Simulation summary

Compound	System	Theory	Pd-O distance to the leaving ligand in the reactant [Å]	Total Wiberg-Mayer bond order to the leaving ligand	Bader charge on the leaving ligand in the reactant [e]	Electronic dissociation energy to unrelaxed fragments [kJ/mol]
the gas-phase reaction Pd(acac)2 → Pd(acac) + acac	acac: acetylacetonato	PBE0-D3(BJ)	1.977	0.80	-0.50	419
gas-phase reaction Pd(OAc)2 → Pd(OAc) + OAc	-	PBE0-D3(BJ)	2.031	0.80	-0.47	362